Computed values

Task: estimate the r2SCAN-D4/SMD//B3LYP-D4 with no outer waters result for the aqueous conversion of [Zn(C4H5O6)(H2O)4]⁺ (octahedral, singlet, ligand bound by 1 alcohol OH and 1 carboxyl O, protonated at alcohol O, carboxyl O and coordinated alcohol O) to [Zn(C4H5O6)(H2O)5]⁺ (octahedral, singlet, ligand bound by 1 carboxyl O, protonated at alcohol O ×2 and carboxyl O) (balanced by liquid water; ligand, in any protonation state: L-tartrate) (remark: not checked against measurements).
Answer: ΔG° at 25 °C 2.6 kJ/mol

Q: What does HSE06-D3(BJ)//r2SCAN+rVV10 give for the reaction O-H* + SiH2(NHtBu)2 → O-SiH(NHtBu)2* + H2 (first ligand exchange) on α-cristobalite SiO2(101) with 4.9 single silanols per nm² (1.63 nm² cell) (remark: not checked against measurements)?
A: The binding energy of the reactant to the surface (negative if bound) is -1.24 eV, the reaction energy with reactants and products at infinite separation is -2.07 eV, the E(adsorbed products before desorption) − E(separated reactants) is -2.14 eV and the desorption energy of the gas-phase product is 0.07 eV.

Task: estimate the HSE06 on r2SCAN geometries result for alumina (R-3c) (corundum prototype, stretched to equal strain along both in-plane axes of (0001), perpendicular strain optimized) (remark: past the first instability in r2SCAN; on a coarse k-mesh that may miss the band edges).
Answer: bandgap at the r2SCAN peak stress 3.15 eV

Q: What does ωB97M-V//ωB97X-D3(BJ) give for the gas-phase ion-pair formation e⁻ + VOCl3 → VOCl2⁺ + Cl⁻ + e⁻ (remark: not checked against measurements)?
A: The thermodynamic threshold energy at 0 K is 9.55 eV.

Task: estimate the ωB97M-V//ωB97X-D3(BJ) result for the gas-phase dissociation AlCl(NMe2)2⁻ → AlCl(NMe2) + NMe2⁻ (remark: not checked against measurements).
Answer: energy of dissociation at 0 K 3.62 eV

Task: estimate the scalar-relativistic r2SCAN result for the copper–osmium neutral-atom pair in isolation (lowest-energy state found, separate α and β spatial orbitals).
Answer: number of spin-up minus spin-down electrons with the atoms 0.35 Å apart 1, number of spin-up minus spin-down electrons with the atoms 0.4 Å apart 1, number of spin-up minus spin-down electrons with the atoms 0.45 Å apart 1, number of spin-up minus spin-down electrons with the atoms 0.5 Å apart 1, number of spin-up minus spin-down electrons with the atoms 0.7 Å apart 1 and number of spin-up minus spin-down electrons with the atoms 0.8 Å apart 3

Task: estimate the r2SCAN meta-GGA result for a vanadium-for-Ga substitution in IGZO (P2/m) (ordered cations, spin moment of 1 μB in the +1 charge state and 2 μB in the 0 charge state) (remark: one charge would lose its carrier to a band; from an extrapolated curve; such values missed their lab check).
Answer: reorganisation energy λ for q = 0, starting at the q = +1 equilibrium geometry 0.86 eV and Huang–Rhys factor on the q = 0 potential energy surface, starting from the q = +1 structure 25

Q: What does B2GP-PLYP-D3(BJ)//ωB97X-D3(BJ) give for gas-phase dissociative electron capture by [NiCl2(thf)] producing [NiCl2]⁻ and neutral tetrahydrofuran (thf: tetrahydrofuran) (remark: not checked against measurements)?
A: The thermodynamic threshold energy at 0 K is -2.27 eV.

Q: What does r2SCAN with semicore states give for an O atom (bonded to 1 In and 2 Ga at 1.83 to 2.21 Å) in a-InGaZnO (In:Ga:Zn = 3:1:1) (sample 3, generated by quenching, no defect introduced) (remark: such values missed their lab check; a learned potential made the glass)?
A: The ¹⁷O quadrupole coupling constant (C_Q) is 4.94 MHz.

Q: What does rev-vdW-DF2 give for adsorbed CH2CCH on Rh(211) (remark: this method missed its lab check)?
A: The E_form using CH4 gas and H2 gas as references is 2.27 eV.

Task: estimate the ωB97M-V//ωB97X-D3(BJ) result for gaseous C4F10 (name: decafluorobutane) (remark: not checked against measurements).
Answer: AEA (highly stretched anion) 0.03 eV and anion vertical detachment energy (anion greatly stretched) 3.13 eV

Q: What does rev-vdW-DF2 give for the reaction N2* → 2 N* on Si-terminated ZrSi2(021) (axes c < a < b)?
A: The r‡(N–N), breaking bond is 1.86 Å, the TS imaginary mode frequency with a frozen slab (absolute value) is 420 1/cm, the q_ads(TS), net Bader charge is -2.66 e and the zero-point energy contribution to the forward activation barrier is -0.06 eV.

Task: estimate the ωB97M(2) with measured sublimation enthalpies and rev-vdW-DF2's formation energy of the solid result for the reaction 3 Mo(C6H6)2(g) + 1/3 Si3H8(g) → Mo3Si(s) + 6 C6H6(g) + 4/3 H2(g) (remark: the same calculation in ωB97M-V missed its lab check).
Answer: ΔrH(298 K) -5.38 eV

Q: What does r2SCAN+rVV10 give for the band of the Al-N stretch of NH2 bonded to Al (mixed with the motion of the slab's own bonds; the lower in wavenumber of 2 such; 2 modes per cell) at the reacting site before the step N-H* + Hf(NMe2)4 → N-Hf(NMe2)3* + HNMe2 on AlN(10-10) passivated with one NH2 group on every outermost Al and one H atom on every outermost N (simulation cell of 0.9 nm²)?
A: The minimum harmonic wavenumber among the band's modes is 711 1/cm and the harmonic frequency ω of the band's highest-frequency mode is 715 1/cm.

Q: What does a mean-field microkinetic model on RPBE//rev-vdW-DF2 (worse than guessing on published processes) give for AB-type thermal ALD of Mo on Mo(110) (A = MoOCl3, B = 1,3-cyclohexadiene) (doses: 10 Pa for 2 s then 100 Pa for 10 s, with 5 s purges, chd: 1,3-cyclohexadiene) (remark: this model missed its lab check; saturation is unsure, as dense layers rebuild the surface; etching; that may be false, as this functional puts deposition too far uphill; etching may be this functional's error)?
A: The net Mo loading per cycle at T = 400 °C is -2.0 atoms/nm².

Task: estimate the LAK on r2SCAN+rVV10 geometries result for 2H-phase WS2 (P63/mmc) with 2.08% Cl-for-S substitution (dopant concentration 7.7×10²⁰ cm⁻³) (layered bulk, neutral dopants in a periodic supercell, undoped r2SCAN+rVV10 lattice parameters, without SOC) (remark: the same calculation in HSE06 missed its lab check; its carriers are neither clearly free nor bound).
Answer: calculated shift in bandgap energy from the undoped to the doped crystal (host-like band edges) -0.042 eV

Q: What does HSE06 hybrid DFT give for MgPPt5 (P4/mmm) (cell and coordinates from the r²SCAN meta-GGA)?
A: The average Fermi velocity is 7.48 ×10⁵ m/s.

Task: estimate the PBE0-D3(BJ) result for the gas-phase reaction W(O)H4 → W(O)H3 + H.
Answer: d_reactant(W-H), leaving ligand 1.764 Å, total Mayer-Wiberg bond order to the leaving ligand 0.73, relaxed force constant of the bond that breaks 205 N/m, Bader fragment charge of the leaving ligand before dissociation -0.47 e and bond snapping energy (electronic, unrelaxed fragments) 354 kJ/mol

Task: estimate the r2SCAN+rVV10 result for the reaction 1/2 Br2(g) → Br(surface) on initially unpassivated copper (111) surface with bromine adsorbed to an areal density of 6.1 atoms/nm² (cell area 0.66 nm²) (remark: this method missed its lab check).
Answer: mean energy of reaction for building up this coverage from zero -2.23 eV and mean reaction energy between 4.6 nm⁻² and this coverage -2.26 eV

Q: What does HSE06 hybrid DFT give for wurtzite ZnO alloyed with Cd at 4.17% of the cation sites (fully relaxed, single Zn46Cd2O48 SQS, single domain) (remark: not checked against measurements)?
A: The stiffness matrix element C11 is 208 GPa, the stiffness matrix element C12 is 120 GPa, the stiffness matrix element C13 is 104 GPa, the stiffness matrix element C33 is 213 GPa and the stiffness matrix element C44 is 42 GPa.

Q: What does optB88-vdW//rev-vdW-DF2 give for the surface reaction SiH3N(C(CH3)(NCH(CH3)2))(CH(CH3)2)(ads) → iPr-amd(ads) + SiH3(ads) on NiSi2(111) with Si termination (iPr-amd: N,N'-diisopropylacetamidinate) (remark: the same calculation in rev-vdW-DF2 missed its lab check)?
A: The intrinsic activation energy of the surface step, from the adsorbed reactant is 0.41 eV and the apparent activation energy relative to the gas-phase reactant is -0.44 eV.

Q: What does harmonic transition-state theory on RPBE//rev-vdW-DF2 give for the reaction (EtCp)* → cyclo[C(CHCH3)CHCHCHCH]* + H* on Al/Ni-terminated NiAl(110)?
A: The base-10 logarithm of the forward reaction rate constant in s⁻¹ at 200 °C is 4.4, the base-10 logarithm of the forward reaction rate constant in s⁻¹ at 300 °C is 5.9, the base-10 logarithm of the forward reaction rate constant in s⁻¹ at 400 °C is 6.9 and the log10 kb (s⁻¹ per site, unit coverages) at 300 °C is 8.9.

Q: What does r2SCAN meta-GGA give for Ga-doped 3C-SiC (F-43m) with 3.7% of the Si sites substituted (1.8×10²¹ cm⁻³) (periodic dopants in the neutral charge state, lattice vectors of the r2SCAN-relaxed undoped host, spin-orbit effects omitted) (remark: not checked against measurements)?
A: The dopant-induced energy shift of the lowest-lying state split from the valence-band edge is -0.403 eV, the lowest-sublevel spectral weight of the split valence band edge Ev is 21 %, the doping shift ΔEv of the second-lowest-energy component of the split VB edge is 0.200 eV and the spectral weight of the second-lowest VBM-derived level is 77 %.

Task: estimate the ωB97X-D3(BJ) result for the vapor-phase ligand metathesis of GeH4 with SiH3N(CH3)2 giving GeH3N(CH3)2 and SiH4.
Answer: S(products) − S(reactants) at 298 K and 1 bar -3.3 J/(mol K) and ΔZPVE from reactants to products -1.3 kJ/mol

Task: estimate the r2SCAN+rVV10 result for monoclinic (P21/c) ZrO2 with Nb on 12.5% of cation sites and N on 6.25% of anion sites (fully relaxed, single Zr28Nb4O60N4 SQS).
Answer: average AIM (Bader) charge of Nb 2.75 e, average AIM (Bader) charge of Zr 2.67 e, average AIM (Bader) charge of O -1.33 e and average AIM (Bader) charge of N -1.56 e

Task: estimate the harmonic transition-state theory on optB88-vdW//rev-vdW-DF2 result for the surface step MoCl4* + SiI3* → MoCl3* + SiClI3* on the silicon-terminated (112) face of tetragonal MoSi2 (remark: the same calculation in rev-vdW-DF2 missed its lab check on barriers; the surface itself rearranges; further bonds break past the saddle).
Answer: base-10 logarithm of the per-site forward rate constant in s⁻¹ at 200 °C and unit coverages 8.5, base-10 logarithm of the per-site forward rate constant in s⁻¹ at 300 °C and unit coverages 9.2 and base-10 logarithm of the per-site forward rate constant in s⁻¹ at 400 °C and unit coverages 9.8

Q: What does PBEsol on HSE06 geometries give for a Co-for-Ga substitution (Co(Ga)) in gallium nitride (charge 0, spin 2, about Cs symmetry, nucleus: N with 3 Ga at 1.94 to 1.95 Å and 1 Co at 1.96 Å, 1.96 Å from the atom with the most spin, mean of 3 alike) (remark: not a gapped ground state in this method)?
A: The ¹⁴N isotropic hyperfine coupling constant is 6.25 MHz, the ¹⁴N dipolar HFCC A_dip (A∥ = A_iso + 2A_dip) is 1.46 MHz, the ¹⁴N nuclear quadrupole coupling constant is -0.38 MHz and the spin-up minus spin-down electron count in the atom's Voronoi cell is 0.221 electrons.

Task: estimate the r2SCAN meta-GGA result for vacancy-mediated Pd diffusion on the Al sublattice in aluminum (path: the lowest for long-range travel).
Answer: migration barrier Em 1.00 eV

Task: estimate the ωB97M-V//ωB97X-D3(BJ) result for the gas-phase dissociative electron attachment e⁻ + SnF4(SMe2) → SnF4⁻ + Me2S (remark: not checked against measurements).
Answer: thermodynamic threshold energy at 0 K -1.49 eV

Q: What does ωB97M-V/SMD//B3LYP-D4 give for the aqueous cleavage of the Si-Si bond of SiF2-Si on an edge of a ten-atom cage cut from silicon and capped with H, as on a (100) face (a cluster model of silicon) by F⁻ (3 further explicit waters, etchant at 1 mol/L, associative path) (remark: this method missed its lab check)?
A: The ΔE_elec of the reactant complex vs. separated reactants is -25.9 kJ/mol, the electronic energy of the first intermediate (adduct) relative to the separated reactants is -86.0 kJ/mol, the electronic energy of the second transition state relative to the separated reactants (Si-O forms and Si-Si breaks) is -40.7 kJ/mol, the electronic energy of IM2 (bond cleaved, new group attached to the centre) with respect to the isolated reactants is -49.1 kJ/mol, the electronic energy of the third saddle point (H transfer) relative to the separated-reactant limit is -39.4 kJ/mol and the ΔE_elec of the product complex vs. separated reactants is -181.3 kJ/mol.

Task: estimate the r2SCAN meta-GGA result for an O atom (bonded to 3 In and 1 Zn; 3.94 Å from the defect) at an O vacancy (charge 0; the missing O was bonded to 2 In, 1 Ga and 1 Zn; nearest metals Ga at 1.7 Å, In at 2.0 Å, In at 2.2 Å, Zn at 2.2 Å and Zn at 3.1 Å) in a-InGaZnO (In:Ga:Zn = 2:1:1) (remark: not checked against measurements; a learned potential made the glass; it may ionize in a larger cell; with the core hole its sign may differ).
Answer: initial-state O 1s core-level shift (CLS) from the mean O binding energy in the defect-free film -0.21 eV and O 1s BE shift (initial state only, same atom, defective minus pristine) -0.02 eV

Q: What does PBE0-D3(BJ) on r2SCAN+rVV10 geometries give for the reaction Hf-O + H2O → Hf-OH + H-O of one molecule with one Hf-O bond in amorphous HfSiO4 (at one 2.1 Å bond picked for a low transition state, with the attacked Hf bonded to 5 O, and the leaving O to 3 Hf at angles of 97° and 108° to the bond) (remark: the same calculation in r2SCAN+rVV10 missed its lab check on reaction energies; a learned potential made the glass; the search is unsure in glasses with a metal; the attacked bond doesn't fully break)?
A: The reaction energy relative to the gas-phase molecule and the pristine glass (negative = exothermic) is -0.74 eV.